Simulation summary

monoclinic HfO2 (P21/c), N on O's site next to interstitial H, charge 0, on the O site with 3 Hf at 2.04 to 2.14 Å | r²SCAN (remark: such values missed their lab check, which had only other elements; the frozen core may make Hf's shifts 10 to 20% too large) | initial-state Hf 4f binding-energy shift from the perfect crystal (mean over 2 atoms 2.2 Å from the defect's centre): -0.14 eV | initial-state Hf 4f binding-energy shift from the perfect crystal (one atom 2.3 Å from the defect's centre): -0.13 eV | initial-state Hf 4f binding-energy shift from the perfect crystal (mean over 2 atoms 3.2 Å from the defect's centre): -0.01 eV
interstitial H near the interface of SiO2 on the polar faces of 4H-SiC, 0.3 Å into the amorphous SiO2 from interface 2, the C face, (000-1), of 4H-SiC against SiO2, bonded to 1 C + 1 Si at charge +1, bonded to 1 Si at charge -1 | HSE06 (remark: one site in one model; this method missed its lab check) | isotropic Si-29 hyperfine coupling of the atom with the most spin (charge state 0): -1183.3 MHz
OH-terminated amorphous SiO2 (4.1 OH nm⁻²), band of the O-H stretch of hydrogen-bonded OH bonded to Si (the higher in wavenumber of 2 such; one mode per cell) at the reacting site before the step O-H* + O-SiCl3* → (O)2SiCl2* + HCl (earlier: SiCl4 binds at O-H and loses Cl as HCl), cell covering 1.5 square nanometres | r2SCAN+rVV10 (remark: such values missed their lab check in r2SCAN+rVV10; one small patch, and a learned potential made the glass) | harmonic wavenumber: 3745 cm-1 | harmonic wavenumber with D in place of H: 2726 cm-1
otherwise H-terminated Si(001)-(2×1), reaction PH2C(CH3)3(g) → PHC(CH3)3* + H* (dissociative adsorption) at the two atoms of one dimer (bare Si and bare Si), cell cross-section 2.36 nm² parallel to the surface | transition-state theory on HSE06-D3(BJ)//r2SCAN+rVV10 (remark: r2SCAN+rVV10 missed its lab check on barriers) | log10 of the rate constant of crossing the barrier in s⁻¹ (from the adsorbed state, 400 °C): 8.5 | log10 of the rate constant of crossing the barrier in s⁻¹ (from the adsorbed state, 600 °C): 9.6 | log10 of the rate constant of crossing the barrier in s⁻¹ (from the adsorbed state, 800 °C): 10.2 | log10 of the rate constant of crossing the barrier in s⁻¹ (from the adsorbed state, 1000 °C): 10.7
polar orthorhombic (Pca21) ZrO2 with Ca on 3.12% of the cation sites and compensating vacancies on 1.56% of the O sites, (111) film at +3% biaxial strain, one quasi-random Zr31CaO63 cell, uniform polarization reversal with the polar and spacer layers swapping roles | r²SCAN (remark: not checked against measurements) | switching barrier: 13.3 meV per formula unit | energy of the reversed state relative to the start, with the dopants left in place: 8.4 meV per formula unit | spontaneous polarization (half the charge switched along c): 35.9 μC/cm²
Ruddlesden-Popper phase Sr2TiO4, (001) film coherently strained to SrVO3, space group I4/mmm | r2SCAN+rVV10 (remark: not checked against measurements) | share of O in the valence band edge: 0.97 | share of Ti in the conduction band edge: 0.95
hydroxylated (0001) slab of hexagonal La2O3 (OH coverage: 10.0 nm⁻²), surface O atom (bonded to 2 La, and to Zr of the adsorbate; level with the adsorbate-free surface's top heavy atom) beside the adsorbed product of the step O-H* + ZrCp(NMe2)3 → O-Zr(C5H5)(NMe2)2* + HNMe2, θ = 0.83 nm⁻² | r2SCAN+rVV10 (remark: one of several forms of this termination; the surface is metastable, as it has a lower form; the product may have lower forms) | shortest bond length O-La: 2.51 Å | longest bond length O-La: 2.55 Å | bond length O-Zr (to the adsorbate): 1.93 Å
gaseous CuCp(OH)⁺, triplet, cation of: (cyclopentadienyl)(hydroxo)copper | ωB97X-D3(BJ) | shortest Cu-C distance (center to ligand): 2.215 Å | longest Cu-C distance (center to ligand): 2.252 Å | Cu-O distance: 1.740 Å | Cp-Cu-O angle: 177 degrees
isolated slab with 6 metal-atom layers built from bulk ferroelectric Pca21 ZrO2 in the (001) orientation, polar c axis, Cl⁻ adsorption on the positive face and H⁺ adsorption on the negative face, 1 of each per 27 Å² surface cell | r2SCAN+rVV10 (remark: not checked against measurements) | mean bond length of O bound to 4 cations (at the polarization's positive face): 2.20 Å | mean Bader charge of O bound to 4 cations (at the polarization's positive face): -1.36 e
Ce:Hf0.5Zr0.5O2 in the non-polar Pbcn phase, 6.25% Ce on cation sites, zero external stress, random alloy modelled by one Hf15Zr15Ce2O64 SQS | HSE06 on r2SCAN+rVV10 geometries (remark: not checked against measurements) | highest filled level relative to the polar Pca21 phase's (aligned at the anions): -0.30 eV | lowest empty level relative to the polar Pca21 phase's (aligned at the anions): -0.13 eV
Ir(111) with one Ir atom 4.4 Å below the surface replaced by Pt | BEEF-vdW on rescaled rev-vdW-DF2 geometries (remark: the same calculation in rev-vdW-DF2 missed its lab check on pure metals) | substitution energy (Pt taken from solid Pt, Ir returned to solid Ir): 0.25 eV
adsorbed Ta(CH3CH(CH2)CH3)Cl4 on the aluminum-terminated (110) surface of Al3Ta | rev-vdW-DF2 | net Bader charge on the adsorbate: -1.77 e | work function change on adsorption (one adsorbate per 1.4 nm²): 0.50 eV | highest harmonic wavenumber of the adsorbate: 3013 cm-1